Calculated properties

surface formed by adsorbing HBr on bare MgO(100) at an areal density of 11.4 nm⁻², reaction HBr(g) → HBr(surface, split or whole), 1.41 nm² surface cell by r2SCAN+rVV10 (remark: not checked against measurements; a rebuilt layer, which a real surface needn't reach) => incremental reaction energy, averaged from 8.5 per nm² up to this coverage -0.66 eV
Ge(100)-(2×1) passivated with one Cl per dimer atom, in which 4.7 Cl/nm² have been swapped for F, reaction Cl(surface) + 1/2 F2(g) → F(surface) + 1/2 Cl2(g), 1.28 nm² surface cell by HSE06//r2SCAN+rVV10 (remark: r2SCAN+rVV10 missed its lab check on metals) => mean energy of reaction for building up this coverage from zero -1.59 eV
amorphous Si2N2O (1.7 NH2, 3.4 OH, 3.4 NH per nm²) with 5.1 HCl per nm² adsorbed, reaction HCl(g) → HCl(surface, split or whole), 1.18 nm² surface cell by rev-vdW-DF2//r2SCAN+rVV10 (remark: not checked against measurements; a rebuilt layer, which a real surface needn't reach; its edge-sharing tetrahedra may be unusually reactive; one patch of a glass that a learned potential made; the starting surface has a lower form) => mean energy of reaction for building up this coverage from zero -1.16 eV, incremental reaction energy, averaged from 3.4 per nm² up to this coverage -0.85 eV
initially bare 4H-SiC(11-20), after adsorbing 1.9 Cl per nm², reaction Cl(g) → Cl(surface), 1.07 nm² cell by HSE06//r2SCAN+rVV10 (remark: r2SCAN+rVV10 missed its lab check on metals) => mean energy of reaction for building up this coverage from zero -3.44 eV
initially bare Mo(211), after adsorbing 4.1 Br per nm², reaction Br(g) → Br(surface), 0.97 nm² cell by rev-vdW-DF2//r2SCAN+rVV10 (remark: r2SCAN+rVV10 missed its lab check; r2SCAN+rVV10's magnetism here may be an artefact) => mean energy of reaction for building up this coverage from zero -4.31 eV
initially bare Al(100), after adsorbing 0.8 S per nm², reaction S(g) → S(surface), 1.27 nm² cell by RPBE//r2SCAN+rVV10 (remark: r2SCAN+rVV10 missed its lab check) => mean energy of reaction for building up this coverage from zero -4.40 eV
S adsorbed on clean Nb(110), coverage 1.1 nm⁻², reaction S(g) → S(surface), 0.92 nm² surface cell by rev-vdW-DF2//r2SCAN+rVV10 (remark: r2SCAN+rVV10 missed its lab check) => mean energy of reaction for building up this coverage from zero -6.61 eV
Si0.5Ge0.5(100)-(2×1):H surface (one H on each dimer atom) with 6.5 O per nm² then adsorbed, reaction H2O(g) → O(surface) + H2(g), 1.23 nm² surface cell by RPBE//r2SCAN+rVV10 (remark: r2SCAN+rVV10 missed its lab check on metals; a rebuilt layer, which a real surface needn't reach; one random arrangement of the alloy) => mean energy of reaction for building up this coverage from zero -1.00 eV
S-substituted amorphous InGaZnO4 (7.7 O/nm² replaced, initially bare surface), reaction O(surface) + 1/2 S2(g) → S(surface) + 1/2 O2(g), 1.16 nm² surface cell by r2SCAN+rVV10 (remark: not checked against measurements; a rebuilt layer, which a real surface needn't reach; one patch of a glass that a learned potential made; the slab may be too thin) => mean energy of reaction for building up this coverage from zero 0.68 eV
initially bare Au(100), after adsorbing 5.9 S per nm², reaction S(g) → S(surface), 1.34 nm² cell by RPBE//r2SCAN+rVV10 (remark: r2SCAN+rVV10 missed its lab check; a rebuilt layer, which a real surface needn't reach) => mean energy of reaction for building up this coverage from zero -3.14 eV
I adsorbed on clean Ru(0001), coverage 4.0 nm⁻², reaction HI(g) → I(surface) + 1/2 H2(g), 0.76 nm² surface cell by RPBE//r2SCAN+rVV10 (remark: r2SCAN+rVV10 missed its lab check) => mean energy of reaction for building up this coverage from zero -1.82 eV
diamond(111), with one H on each top C atom, after adsorbing 4.6 H per nm², reaction 1/2 H2(g) → H(surface), 0.88 nm² cell by rev-vdW-DF2//r2SCAN+rVV10 (remark: r2SCAN+rVV10 missed its lab check on metals; a rebuilt layer, which a real surface needn't reach) => mean energy of reaction for building up this coverage from zero 0.84 eV, incremental reaction energy, averaged from 2.3 per nm² up to this coverage 0.57 eV
initially bare α-Al2O3(1-102) with 6.6 × 10¹⁴ O atoms/cm² each replaced by 2 Cl, reaction O(surface) + Cl2(g) → 2 Cl(surface) + 1/2 O2(g), 1.22 nm² surface cell by RPBE//r2SCAN+rVV10 (remark: not checked against measurements; a rebuilt layer, which a real surface needn't reach) => mean energy of reaction for building up this coverage from zero 0.31 eV
H adsorbed on clean Co(0001), coverage 6.3 nm⁻², reaction 1/2 H2(g) → H(surface), 0.63 nm² surface cell by r2SCAN+rVV10 (remark: this method missed its lab check) => mean energy of reaction for building up this coverage from zero -0.63 eV, incremental reaction energy, averaged from 4.8 per nm² up to this coverage -0.63 eV
F adsorbed on clean Ag(111), coverage 10.4 nm⁻², reaction HF(g) → F(surface) + 1/2 H2(g), 0.86 nm² surface cell by RPBE//r2SCAN+rVV10 (remark: r2SCAN+rVV10 missed its lab check; a rebuilt layer, which a real surface needn't reach) => mean energy of reaction for building up this coverage from zero 0.71 eV
β-Si3N4(10-10) with 4.5 NH2 and 4.5 NH per nm², after replacing 3.0 NH2 per nm² by Cl, reaction NH2(surface) + 1/2 Cl2(g) → Cl(surface) + 1/2 N2(g) + H2(g), 1.32 nm² cell by r2SCAN+rVV10 (remark: not checked against measurements) => mean energy of reaction for building up this coverage from zero -0.20 eV
fluorinated ZnO(10-10) (wurtzite, rearranged, with F) following O → 2 F substitution at 0.7 sites/nm², reaction O(surface) + 2 HF(g) → 2 F(surface) + H2O(g), 1.34 nm² surface cell by HSE06//r2SCAN+rVV10 (remark: not checked against measurements) => mean energy of reaction for building up this coverage from zero -0.66 eV
restructured, hydroxylated tetragonal-phase SrTiO3(001) slab, SrO-terminated, with OH bridging pairs of Sr and lattice OH, with 3.3 HF per square nanometre adsorbed, reaction HF(g) → HF(surface, split or whole), 1.21 nm² surface cell by rev-vdW-DF2//r2SCAN+rVV10 (remark: not checked against measurements) => mean energy of reaction for building up this coverage from zero -1.59 eV, incremental reaction energy, averaged from 1.7 per nm² up to this coverage -1.53 eV
clean GaAs(110) surface after uptake of 3.0 Cl atoms/nm², reaction 1/2 Cl2(g) → Cl(surface), 1.35 nm² surface cell by RPBE//r2SCAN+rVV10 (remark: r2SCAN+rVV10 missed its lab check on metals; a rebuilt layer, which a real surface needn't reach) => mean energy of reaction for building up this coverage from zero -1.56 eV, incremental reaction energy, averaged from 1.5 per nm² up to this coverage -1.85 eV
hydroxyl-terminated monoclinic-phase ZrO2(001) carrying 7.5 bridging OH groups per nm², after 7.5 OH groups per nm² were each replaced by one Br, reaction OH(surface) + HBr(g) → Br(surface) + H2O(g), 1.07 nm² surface cell by RPBE//r2SCAN+rVV10 (remark: not checked against measurements) => mean energy of reaction for building up this coverage from zero 0.37 eV, incremental reaction energy, averaged from 5.6 per nm² up to this coverage 1.24 eV
GaN(0001) with three F for every four top Ga atoms, after adsorption of 7.6 HF per nm², reaction HF(g) → HF(surface, split or whole), 1.05 nm² surface cell by r2SCAN+rVV10 (remark: not checked against measurements; a rebuilt layer, which a real surface needn't reach; the polar slab has an unscreened field) => mean energy of reaction for building up this coverage from zero -1.42 eV, incremental reaction energy, averaged from 5.7 per nm² up to this coverage -1.11 eV
NH2-functionalized reconstructed α-cristobalite SiO2(101) after replacing 0.6 NH2 per square nanometre with F, reaction NH2(surface) + HF(g) → F(surface) + NH3(g), 1.63 nm² surface cell by rev-vdW-DF2//r2SCAN+rVV10 (remark: not checked against measurements; the surface is metastable, as it has a lower form) => mean energy of reaction for building up this coverage from zero -0.73 eV
initially bare Rh(100), after adsorbing 3.5 I per nm², reaction I(g) → I(surface), 1.15 nm² cell by RPBE//r2SCAN+rVV10 (remark: r2SCAN+rVV10 missed its lab check; r2SCAN+rVV10's magnetism here may be an artefact) => mean energy of reaction for building up this coverage from zero -2.96 eV
initially bare α-MoO3(010), after replacing 1.5 O per nm² by S, reaction O(surface) + H2S(g) → S(surface) + H2O(g), 1.29 nm² surface cell by r2SCAN+rVV10 (remark: not checked against measurements; the slab may be too thin) => mean energy of reaction for building up this coverage from zero -0.13 eV, incremental reaction energy, averaged from 0.8 per nm² up to this coverage -0.14 eV